Crystal, Space group, System, Theory, Remark, Surface energy [J m⁻²]
cubic CaLaInGa(110) surface, "F-43m, #216", slab thickness = 10.7 Å, MACE-MPA-0 (machine-learned potential), -, 0.64
HfZrBi, I4mm, "(110) surface, 10.6 Å film", HSEsol+SOC, doubtful: it includes the strain energy of another functional's geometry, 1.46
orthorhombic Ru₃B(110) surface, "Cmcm, #63", slab thickness = 8.0 Å, HSE06, doubtful: it includes the strain energy of another functional's geometry, 3.68
tetragonal Pb₄SnS₅(100) surface, "I4/m, #87", slab thickness = 18.6 Å, LDA, doubtful: it includes the strain energy of another functional's geometry, 0.44
ZrTiMo2C4, C2/m, "(010) surface, 7.7 Å film", r2SCAN, doubtful: it includes the strain energy of another functional's geometry, 3.01
tetragonal CaPdNiP₂(100) surface, "I-4m2, #119", slab thickness = 8.0 Å, PBEsol, -, 1.17
LuTlS2, R-3m, "(11-20) surface, 3.9 Å film", CHGNet 0.3.0 (machine-learned potential), -, 0.38
Mg4PtPdGe2, P-6m2, "(11-20) surface, 4.4 Å film", optB88-vdW, doubtful: it includes the strain energy of another functional's geometry, 0.86
tetragonal YZrGe(100) surface, "P4/nmm, #129", slab thickness = 8.3 Å, HSE12s, doubtful: it includes the strain energy of another functional's geometry, 1.59
tetragonal MgHgSe₂(110) surface, "I-42d, #122", slab thickness = 4.2 Å, r2SCAN, -, 0.30
Ta3Pd, Cmmm, "(100) surface, 8.6 Å film", mBEEF, doubtful: it includes the strain energy of another functional's geometry, 2.56
rutile WO₂(101) surface, "P4₂/mnm, #136", slab thickness = 4.7 Å, r2SCAN, "doubtful: the cells may differ in a second way, such as a distortion that only some of them made, so their differences needn't come from the stated change", 1.33
monoclinic NbMoAl₆(010) surface, "C2/m, #12", slab thickness = 9.7 Å, LDA, doubtful: it includes the strain energy of another functional's geometry, 2.07
orthorhombic AuCu₅(010) surface, "Cmmm, #65", slab thickness = 11.0 Å, PBEsol, -, 1.90
trigonal LiGeBiTe₃(11-20) surface, "P3m1, #156", slab thickness = 4.3 Å, vdW-DF3-opt2, doubtful: it includes the strain energy of another functional's geometry, 0.33
tetragonal Y₃Co₂Ni(110) surface, "P4/mmm, #123", slab thickness = 4.7 Å, HSE06, doubtful: it includes the strain energy of another functional's geometry, 1.46